First-principles data

Crystal, Symmetry, Functional, B_0 [GPa]
ZrRbKClI₃Br₂, "P1, #1", PBE0, 6
AgY2AsTe2, I-4m2, DFT (PBEsol), 45
GaAu₂MgCa, "I-4m2, #119", DFT (PBEsol), 72
Ir₂CoSi₆, "P-3m1, #164", PET-OMat-S (machine-learned potential), 172
Pt₄MoTa, "Pmmm, #47", DFT (PBEsol), 295
Mg3Ga, Pm-3m, PET-OMAD-S (machine-learned potential), 40
Zn₄TaTi, "P4/mmm, #123", DFT (PBEsol), 133
AlInBP₃, "Cm, #8", DFT (PBEsol), 95
AuMgRbTe₂, "Cmme, #67", PET-OMAD-S (machine-learned potential), 18
ZnHgCd₂S₄, "P3m1, #156", MACE-MPA-0 (machine-learned potential), 52
PdRb₂F₂Br₂, "Pmm2, #25", DFT (PBEsol), 15
Ba₂SeH₂, "I4/mmm, #139", hybrid DFT (HSE06), 36
Ag₂K, "Imma, #74", hybrid DFT (HSE06), 24
SnCaTe₂, "R-3m, #166", PET-MAD-S 1.6 (machine-learned potential), 39
Al₃Cu₂Ir, "Cmmm, #65", PET-OMat-S (machine-learned potential), 148
CaZrN2, R-3m, PET-OMAD-S (machine-learned potential), 164